Simulation summary

[r2SCAN ΔSCF on r2SCAN+rVV10 geometries] bare W(110), C atom (in C10H9ClHf; bonded to H, 2 C and Hf, and to W of the surface; one of 2 alike) of reacted HfCp2Cl2 (split into C10H9ClHf (on W), H (on W) and Cl (on W)), coverage 0.88 per nm² (remark: its lab check passed, but had no case like this; other products may be lower): core-level C 1s binding energy (from the Fermi level, calibrated to one measured line) = 284.75 eV
[r2SCAN ΔSCF on r2SCAN+rVV10 geometries] β-Si3N4 (0001) facet functionalized with NH2 at 6.0/nm² and NH at 6.0/nm², C atom (in C7H13HfN2; bonded to 3 H and N; one of 2 alike) of the adsorbed product of the step N-Hf(C5H5)(NMe2)2* + NH3 → N-Hf(C5H5)(NH2)(NMe2)* + HNMe2 (earlier: HfCp(NMe2)3 binds at N-H and loses NMe2 as HNMe2), coverage 0.67 per nm² (remark: its lab check passed, but had no case like this; the product may have lower forms): core-level C 1s binding energy (from the vacuum level of the adsorbate-free surface, calibrated to one measured line) = 289.72 eV